Relaxed structures from a DFT study of atomic I adsorbed on Al/Rh-terminated RhAl(110) precovered with 8.9 O per nm²

They can include metastable forms and reference structures, such as a clean host or a free molecule. Learned potentials proposed many of the starting structures, and made any amorphous part.

A slab (Al32IO9Rh32), relaxed in rev-vdW-DF2 with the first 32 atoms held:
74
Lattice="10.3569 0 0 -3.4523 9.7646 0 0 0 25" pbc="T T F"
Rh 0.863 1.221 6
Al 3.452 1.221 6
Rh 6.042 1.221 6
Al 8.631 1.221 6
Al 0 3.662 6
Rh 2.589 3.662 6
Al 5.178 3.662 6
Rh 7.768 3.662 6
Rh -0.863 6.103 6
Al 1.726 6.103 6
Rh 4.315 6.103 6
Al 6.905 6.103 6
Al -1.726 8.544 6
Rh 0.863 8.544 6
Al 3.452 8.544 6
Rh 6.042 8.544 6
Al 0 0 8.114
Rh 2.589 0 8.114
Al 5.178 0 8.114
Rh 7.768 0 8.114
Rh -0.863 2.441 8.114
Al 1.726 2.441 8.114
Rh 4.315 2.441 8.114
Al 6.905 2.441 8.114
Al -1.726 4.882 8.114
Rh 0.863 4.882 8.114
Al 3.452 4.882 8.114
Rh 6.042 4.882 8.114
Rh -2.589 7.324 8.114
Al 0 7.324 8.114
Rh 2.589 7.324 8.114
Al 5.179 7.324 8.114
Rh 6.035 1.228 10.134
Rh 0.85 8.549 10.136
Rh 0.875 1.222 10.243
Al 3.454 1.214 10.221
Al 8.641 1.23 10.182
Rh 2.592 3.646 10.228
Al -0.008 3.664 10.195
Rh 7.746 3.679 10.22
Rh -0.879 6.117 10.232
Al 1.723 6.08 10.172
Rh 4.303 6.086 10.178
Al 6.898 6.114 10.21
Al 3.489 8.524 10.187
Rh 6.051 8.573 10.19
Al 5.172 3.658 10.252
Al -1.717 8.559 10.28
Rh 2.544 7.339 12.036
Rh 7.696 0.058 12.062
Rh 9.465 2.458 12.105
Rh 0.863 4.875 12.103
Rh 2.73 0.009 12.242
Rh 4.369 2.347 12.178
Rh 5.997 4.972 12.18
Rh 7.67 7.335 12.193
Al 6.913 2.59 12.537
Al -0.159 7.235 12.548
Al -0.001 0.011 12.611
Al 3.45 4.888 12.588
Al 1.743 2.382 12.676
Al 8.583 4.916 12.676
O 1.051 8.343 13.227
O 6.133 1.17 13.281
O 0.427 1.494 13.52
O 2.272 3.887 13.493
O 8.058 3.467 13.573
O -0.541 5.839 13.578
O 4.563 5.929 13.559
O 6.297 8.361 13.554
Al 4.679 7.681 13.743
Al 2.132 9.454 14.084
O 3.503 8.561 14.663
I 3.362 0.854 15.056

A slab (Al32IO9Rh32), relaxed in rev-vdW-DF2 with the first 32 atoms held:
74
Lattice="10.3569 0 0 -3.4523 9.7646 0 0 0 25" pbc="T T F"
Rh 0.863 1.221 6
Al 3.452 1.221 6
Rh 6.042 1.221 6
Al 8.631 1.221 6
Al 0 3.662 6
Rh 2.589 3.662 6
Al 5.178 3.662 6
Rh 7.768 3.662 6
Rh -0.863 6.103 6
Al 1.726 6.103 6
Rh 4.315 6.103 6
Al 6.905 6.103 6
Al -1.726 8.544 6
Rh 0.863 8.544 6
Al 3.452 8.544 6
Rh 6.042 8.544 6
Al 0 0 8.114
Rh 2.589 0 8.114
Al 5.178 0 8.114
Rh 7.768 0 8.114
Rh -0.863 2.441 8.114
Al 1.726 2.441 8.114
Rh 4.315 2.441 8.114
Al 6.905 2.441 8.114
Al -1.726 4.882 8.114
Rh 0.863 4.882 8.114
Al 3.452 4.882 8.114
Rh 6.042 4.882 8.114
Rh -2.589 7.324 8.114
Al 0 7.324 8.114
Rh 2.589 7.324 8.114
Al 5.179 7.324 8.114
Rh 6.046 1.23 10.123
Rh 0.856 8.536 10.123
Rh 0.872 1.214 10.223
Al 3.458 1.216 10.203
Al 8.637 1.212 10.212
Al 0.005 3.658 10.196
Rh 2.598 3.655 10.223
Al 5.182 3.665 10.231
Rh 7.771 3.661 10.226
Rh -0.861 6.1 10.226
Al 1.736 6.1 10.213
Rh 4.299 6.102 10.207
Al 6.909 6.1 10.213
Al -1.728 8.539 10.231
Al 3.475 8.528 10.186
Rh 6.037 8.56 10.207
Rh 7.612 0.06 12.101
Rh -0.843 2.432 12.121
Rh 4.373 2.361 12.139
Rh 0.879 4.867 12.121
Rh 2.481 7.451 12.102
Rh -0.769 9.737 12.139
Rh 6.048 4.918 12.164
Rh 7.736 7.305 12.164
Al 1.8 2.39 12.631
Al 6.936 2.569 12.576
Al 3.45 4.961 12.587
Al -0.11 7.252 12.576
Al 6.829 9.741 12.587
Al 8.615 4.893 12.699
O 6.002 1.22 13.286
O 0.851 8.582 13.286
O 0.607 1.365 13.489
O 2.368 3.855 13.489
O 8.12 3.425 13.588
O -0.522 5.849 13.588
O 4.688 5.807 13.59
Al 4.87 7.541 13.562
O 6.444 8.292 13.59
O 3.532 8.488 14.128
Al 2.075 9.518 14.213
I 4.515 0.468 16.371

A slab (Al32IO9Rh32), relaxed in rev-vdW-DF2 with the first 32 atoms held:
74
Lattice="10.3569 0 0 -3.4523 9.7646 0 0 0 25" pbc="T T F"
Rh 0.863 1.221 6
Al 3.452 1.221 6
Rh 6.042 1.221 6
Al 8.631 1.221 6
Al 0 3.662 6
Rh 2.589 3.662 6
Al 5.178 3.662 6
Rh 7.768 3.662 6
Rh -0.863 6.103 6
Al 1.726 6.103 6
Rh 4.315 6.103 6
Al 6.905 6.103 6
Al -1.726 8.544 6
Rh 0.863 8.544 6
Al 3.452 8.544 6
Rh 6.042 8.544 6
Al 0 0 8.114
Rh 2.589 0 8.114
Al 5.178 0 8.114
Rh 7.768 0 8.114
Rh -0.863 2.441 8.114
Al 1.726 2.441 8.114
Rh 4.315 2.441 8.114
Al 6.905 2.441 8.114
Al -1.726 4.882 8.114
Rh 0.863 4.882 8.114
Al 3.452 4.882 8.114
Rh 6.042 4.882 8.114
Rh -2.589 7.324 8.114
Al 0 7.324 8.114
Rh 2.589 7.324 8.114
Al 5.179 7.324 8.114
Rh 0.873 1.233 10.212
Al 3.468 1.196 10.201
Rh 6.063 1.223 10.152
Al 8.643 1.238 10.182
Rh 2.616 3.634 10.222
Al 0.019 3.688 10.235
Al 5.19 3.652 10.234
Rh 7.776 3.676 10.213
Rh -0.899 6.119 10.222
Al 1.713 6.084 10.19
Rh 4.316 6.079 10.174
Al 6.876 6.11 10.202
Rh 0.84 8.537 10.176
Al 3.435 8.52 10.22
Al -1.74 8.552 10.235
Rh 6.034 8.567 10.156
Rh 7.767 0.012 12.077
Rh 4.388 2.334 12.105
Rh -0.856 2.45 12.137
Rh 6.024 4.914 12.141
Rh 2.545 7.259 12.117
Rh 7.643 7.356 12.106
Rh -0.831 9.761 12.14
Rh 0.906 4.94 12.213
Al 0.003 0 12.546
Al 6.903 2.458 12.545
Al 1.751 2.503 12.674
Al -1.676 4.927 12.674
Al 3.405 4.792 12.935
Al -0.066 7.254 12.924
O 5.942 1.27 13.486
O 0.663 1.36 13.504
O 7.974 3.519 13.51
O 6.137 8.453 13.499
O 3.14 3.151 13.61
O 4.716 5.785 13.643
O -1.519 6.453 13.606
O 0.429 8.818 13.644
Al 4.652 7.549 13.683
Al 2.116 9.338 13.683
O 3.301 8.325 14.471
I 1.234 5.406 14.88

A slab (Al32IO9Rh32), relaxed in rev-vdW-DF2 with the first 32 atoms held:
74
Lattice="10.3569 0 0 -3.4523 9.7646 0 0 0 25" pbc="T T F"
Rh 0.863 1.221 6
Al 3.452 1.221 6
Rh 6.042 1.221 6
Al 8.631 1.221 6
Al 0 3.662 6
Rh 2.589 3.662 6
Al 5.178 3.662 6
Rh 7.768 3.662 6
Rh -0.863 6.103 6
Al 1.726 6.103 6
Rh 4.315 6.103 6
Al 6.905 6.103 6
Al -1.726 8.544 6
Rh 0.863 8.544 6
Al 3.452 8.544 6
Rh 6.042 8.544 6
Al 0 0 8.114
Rh 2.589 0 8.114
Al 5.178 0 8.114
Rh 7.768 0 8.114
Rh -0.863 2.441 8.114
Al 1.726 2.441 8.114
Rh 4.315 2.441 8.114
Al 6.905 2.441 8.114
Al -1.726 4.882 8.114
Rh 0.863 4.882 8.114
Al 3.452 4.882 8.114
Rh 6.042 4.882 8.114
Rh -2.589 7.324 8.114
Al 0 7.324 8.114
Rh 2.589 7.324 8.114
Al 5.179 7.324 8.114
Rh 0.904 1.212 10.216
Al 3.495 1.19 10.204
Rh 6.066 1.231 10.165
Al 8.663 1.266 10.218
Rh 2.611 3.627 10.217
Al -0.001 3.662 10.218
Al 5.178 3.662 10.216
Rh 7.745 3.697 10.217
Rh -0.903 6.112 10.215
Al 1.694 6.058 10.218
Rh 4.29 6.093 10.164
Al 6.862 6.134 10.204
Al -1.726 8.544 10.216
Rh 0.863 8.516 10.167
Al 3.452 8.545 10.211
Rh 6.042 8.572 10.167
Rh 7.795 0.045 12.107
Rh 4.397 2.366 12.095
Rh 5.959 4.959 12.095
Rh 2.563 7.28 12.106
Rh 7.672 7.373 12.096
Rh -0.765 9.714 12.096
Rh -0.82 2.502 12.222
Rh 0.82 4.821 12.221
Al 0.015 0.064 12.676
Al 6.963 2.485 12.677
Al 3.392 4.838 12.673
Al -0.014 7.258 12.673
Al 1.785 2.399 12.809
Al 8.571 4.922 12.809
O 5.848 1.382 13.543
O 4.503 5.947 13.539
O 0.646 8.676 13.548
O 1.378 0.83 13.555
O 3.13 3.301 13.559
O 7.224 4.025 13.56
O -1.376 6.491 13.553
O 6.267 8.406 13.55
Al 4.69 7.674 13.756
Al 2.219 9.417 13.756
O 3.457 8.549 14.614
I 0 3.662 14.726

A slab (Al32O9Rh32), relaxed in rev-vdW-DF2 with the first 32 atoms held:
73
Lattice="10.3569 0 0 -3.4523 9.7646 0 0 0 25" pbc="T T F"
Rh 0.863 1.221 6
Al 3.452 1.221 6
Rh 6.042 1.221 6
Al 8.631 1.221 6
Al 0 3.662 6
Rh 2.589 3.662 6
Al 5.178 3.662 6
Rh 7.768 3.662 6
Rh -0.863 6.103 6
Al 1.726 6.103 6
Rh 4.315 6.103 6
Al 6.905 6.103 6
Al -1.726 8.544 6
Rh 0.863 8.544 6
Al 3.452 8.544 6
Rh 6.042 8.544 6
Al 0 0 8.114
Rh 2.589 0 8.114
Al 5.178 0 8.114
Rh 7.768 0 8.114
Rh -0.863 2.441 8.114
Al 1.726 2.441 8.114
Rh 4.315 2.441 8.114
Al 6.905 2.441 8.114
Al -1.726 4.882 8.114
Rh 0.863 4.882 8.114
Al 3.452 4.882 8.114
Rh 6.042 4.882 8.114
Rh -2.589 7.324 8.114
Al 0 7.324 8.114
Rh 2.589 7.324 8.114
Al 5.179 7.324 8.114
Rh 0.866 1.221 10.215
Al 3.451 1.221 10.224
Rh 6.025 1.245 10.177
Al 8.628 1.218 10.198
Al -0.001 3.661 10.204
Rh 2.59 3.658 10.209
Al 5.178 3.663 10.233
Rh 7.766 3.666 10.212
Rh -0.865 6.103 10.213
Al 1.727 6.104 10.194
Rh 4.331 6.08 10.177
Al 6.906 6.103 10.225
Al -1.725 8.544 10.233
Al 3.453 8.545 10.163
Rh 6.07 8.537 10.175
Rh 0.838 8.551 10.176
Rh 9.48 2.429 12.126
Rh 0.877 4.892 12.124
Rh 2.61 7.352 12.072
Rh 4.29 9.731 12.078
Rh 2.607 0.007 12.158
Rh 4.306 2.43 12.158
Rh 6.046 4.9 12.157
Rh 7.757 7.314 12.159
Al 1.726 2.431 12.594
Al 6.871 2.36 12.643
Al -1.727 4.888 12.597
Al 3.482 4.957 12.633
Al 0.056 7.366 12.633
Al 6.842 9.713 12.642
O 0.642 1.341 13.508
O 7.936 3.509 13.499
O 2.419 3.811 13.497
O -0.636 5.972 13.51
O 4.681 5.85 13.635
Al 4.814 7.6 13.643
O 6.436 8.273 13.643
O 0.509 8.8 13.623
Al 2.111 9.515 13.642
O 5.649 1.504 13.65
O 3.48 8.582 14.261
